DFT results

1. wurtzite AlN (space group P63mc), Zr on Al's site next to a vacancy of Al, charge -1, spin 1/2, about C1 symmetry, nucleus: N with 4 Al at 1.89 to 1.90 Å, 2.89 Å from the atom with the most spin, the higher in isotropic coupling's size of 2 such: r2SCAN on HSE06 geometries (remark: in a test radical the isotropic part was over 25% off the all-electron value) isotropic part of the nitrogen-14 hyperfine tensor 5.12 MHz, dipolar hyperfine coupling T of ¹⁴N (A∥ = A_iso + 2T) 2.20 MHz